Calculated properties

G0W0@ωB97X-D3(BJ)//ωB97X-D3(BJ) run on gaseous Co(vtms)(CO)(NO), name: carbonyl(nitrosyl)(vinyltrimethylsilane)cobalt (remark: not checked against measurements; spin-contaminated) finished: binding energy of occupied level 37, counted from the highest, with levels of like energy grouped = 24.4 eV, binding energy of occupied level 38, counted from the highest, with levels of like energy grouped = 34.9 eV, binding energy of occupied level 39, counted from the highest, with levels of like energy grouped = 35.7 eV
G0W0@ωB97X-D3(BJ)//ωB97X-D3(BJ) run on gaseous NiH(dmap), name: (1-dimethylamino-2-propoxo)hydridonickel (remark: not checked against measurements) finished: binding energy of occupied level 37, counted from the highest, with levels of like energy grouped = 19.0 eV, binding energy of occupied level 38, counted from the highest, with levels of like energy grouped = 20.7 eV, binding energy of occupied level 39, counted from the highest, with levels of like energy grouped = 22.9 eV, binding energy of occupied level 40, counted from the highest, with levels of like energy grouped = 23.7 eV, binding energy of occupied level 41, counted from the highest, with levels of like energy grouped = 24.2 eV, binding energy of occupied level 42, counted from the highest, with levels of like energy grouped = 29.0 eV
G0W0@ωB97X-D3(BJ)//ωB97X-D3(BJ) run on gaseous Ni(OH)(dmap), name: (1-dimethylamino-2-propoxo)(hydroxo)nickel (remark: not checked against measurements) finished: binding energy of occupied level 37, counted from the highest, with levels of like energy grouped = 16.8 eV, binding energy of occupied level 38, counted from the highest, with levels of like energy grouped = 17.1 eV, binding energy of occupied level 39, counted from the highest, with levels of like energy grouped = 19.0 eV, binding energy of occupied level 40, counted from the highest, with levels of like energy grouped = 20.5 eV, binding energy of occupied level 41, counted from the highest, with levels of like energy grouped = 22.8 eV, binding energy of occupied level 42, counted from the highest, with levels of like energy grouped = 23.6 eV